Calculated properties

formula; symmetry; case; theory; result
NaBa2O6I; I4/mmm; sulfur dopant on an oxygen site, substituted fraction x = 1/18; TPSS; "calculated max. energy gap near EF 2.085 eV; calculated ε(lowest unoccupied) − ε(highest occupied) 2.085 eV"
NbMo3Cu2Al6; P3m1; -; r2SCAN; "calculated density 6.511 g/cm³; nearest-neighbor distance averaged over all atoms 2.559 Å; cell parameter a 5.051 Å; cell length c 7.731 Å; average nearest-neighbor distance around Nb (CN = 16) 2.937 Å; average nearest-neighbor distance around Mo (CN = 16) 2.927 Å"
TiTaIr2Co4; P4mm; -; r2SCAN; "cell parameter a 3.726 Å; cell length c 7.241 Å"
Ga2NP(010); Cm; slab thickness = 3.5 Å; PBEsol; IP 5.71 eV